First-principles data

DFT-PBEsol gives rutile TiO2 ((100) film at -2% biaxial strain, space group Pnnm) (remark: not checked against measurements) a strain energy relative to the unstrained cell of 24.2 meV per formula unit and an avg. in-plane stress (tensile +, compressive −) of -6.3 GPa.
DFT-PBEsol gives perovskite LaAlO3 ((001) film at -3% biaxial strain, space group I4/mcm) (remark: not checked against measurements) a strain energy relative to the unstrained cell of 102.7 meV per formula unit and an avg. in-plane stress (tensile +, compressive −) of -11.6 GPa.
DFT (LDA) predicts that rutile TiO2 (strained (001) film, lattice-matched in plane to SnO2, I-4 structure) (remark: not checked against measurements) has a strain energy relative to the unstrained cell of 91.2 meV per formula unit, an avg. in-plane stress (tensile +, compressive −) of 10.7 GPa and an imposed biaxial strain (positive values are tensile) of 3.80 %.
DFT-PBEsol predicts that Al-substituted rutile TiO2 with interstitial hydrogen (8-f.u. supercell, 1 Al_Ti, 1 H_i) (epitaxial (001) film at a biaxial strain of 0%, most stable of the arrangements tested, P1 structure) (remark: not checked against measurements) has a strain energy relative to the unstrained cell of 0.0 meV per formula unit and an avg. in-plane stress (tensile +, compressive −) of 0.0 GPa.
DFT (LDA) gives perovskite SrTiO3 with 1 Hf for Ti in 4 formula units ((110) film at -2% biaxial strain, space group P1) (remark: not checked against measurements; for one orientation of the dopants) a strain energy relative to the unstrained cell of 62.3 meV per formula unit and an avg. in-plane stress (tensile +, compressive −) of -7.4 GPa.
DFT (LDA) gives TiO2 in the rutile structure with Al on 2 of the Ti sites and 1 O site left vacant in 8 formula units (lowest-energy config. found, (101) film, ε_biaxial = 0%, SG Cm) (remark: not checked against measurements) a strain energy relative to the unstrained cell of 0.0 meV per formula unit and an avg. in-plane stress (tensile +, compressive −) of 0.0 GPa.
r²SCAN+rVV10 predicts that rock-salt-structured MgO with Mg-site Be substitution (2 in 16 f.u.) (single quasirandom cell, (111) film, biaxial strain ε_∥ = -1%, SG P1) (remark: not checked against measurements) has a strain energy relative to the unstrained cell of 4.3 meV per formula unit and an avg. in-plane stress (tensile +, compressive −) of -3.8 GPa.
DFT (LDA) predicts that tin-alloyed rutile TiO2 containing 1 Sn in place of Ti per 8 formula units (P1 phase, epitaxially strained in the (101) plane to match MoO2) (remark: not checked against measurements; for one orientation of the dopants) has a strain energy relative to the unstrained cell of 76.1 meV per formula unit, an avg. in-plane stress (tensile +, compressive −) of 9.7 GPa, an in-plane misfit strain from the basal lattice constant (tensile positive) of 5.17 % and an in-plane film strain due to the mismatch in c (positive if tensile) of -6.60 %.
DFT (LDA) gives SrTiO3 (perovskite) (epitaxial (001) film, -1% in-plane biaxial strain, I4cm symmetry) (remark: not checked against measurements) a strain energy relative to the unstrained cell of 6.8 meV per formula unit and an avg. in-plane stress (tensile +, compressive −) of -2.6 GPa.
r²SCAN+rVV10 gives anatase TiO2 ((001) film clamped to the lattice of CaRuO3, space group I41/amd) (remark: not checked against measurements) a strain energy relative to the unstrained cell of 8.1 meV per formula unit, an avg. in-plane stress (tensile +, compressive −) of 3.4 GPa and an imposed biaxial strain (positive values are tensile) of 1.10 %.
DFT (LDA) gives Sr2TiO4 in the Ruddlesden-Popper structure (epitaxial (001) film, -2% in-plane biaxial strain, I4/mmm symmetry) (remark: not checked against measurements) a strain energy relative to the unstrained cell of 74.8 meV per formula unit and an avg. in-plane stress (tensile +, compressive −) of -6.9 GPa.
DFT (LDA) predicts that silicon-alloyed rutile TiO2 containing 1 Si in place of Ti per 8 formula units (epitaxial (001) film, 0% in-plane biaxial strain, C2/m symmetry) (remark: not checked against measurements) has a strain energy relative to the unstrained cell of 0.0 meV per formula unit and an avg. in-plane stress (tensile +, compressive −) of 0.0 GPa.